The reaction O-Fe(C5H5)* + H2 → O-FeH* + CpH (co-reactant's ligand exchange; following O-H* + FeCp2 → O-Fe(C5H5)* + CpH; the grafted Fe is bonded to one O and one OH of the surface) on α-cristobalite SiO2(101) with 4.9 single silanols per nm² (1.63 nm² cell) was studied in r2SCAN+rVV10, where its ΔE_ZPE of the intrinsic activation barrier (adsorbed state → TS) equals -0.06 eV, its zero-point vibrational energy (ZPVE) correction to the TS energy, relative to the separated reactants equals 0.06 eV, its zero-point energy correction to the adsorption energy before reaction equals 0.12 eV and its ZPE(separated products) − ZPE(separated reactants) equals 0.15 eV.